Si(100)-(2×1):H,OH with one of each on every dimer and all OH along the same edge of the row, C atom (bonded to 3 H and Al; one of 2 alike) of intact adsorbed AlHMe2, θ = 0.85 nm⁻² / r²SCAN+rVV10 / distance from C to its nearest bonded H neighbour 1.09 angstrom / maximum C–H bond length 1.10 angstrom / d_C-Al 1.97 angstrom / z − z(top heavy atom of the adsorbate-free surface) 1.3 angstrom
bare RuAl(110), C atom (bonded to 2 H, C and Al, and to Ru of the surface; C-C 1.53 Å, C-Al 2.20 Å, C-surface Ru 2.32 Å) of intact adsorbed AlEt3, coverage 1.00 per nm² / r²SCAN+rVV10 / distance from C to its nearest bonded H neighbour 1.09 angstrom / maximum C–H bond length 1.12 angstrom / z − z(top heavy atom of the adsorbate-free surface) 2.4 angstrom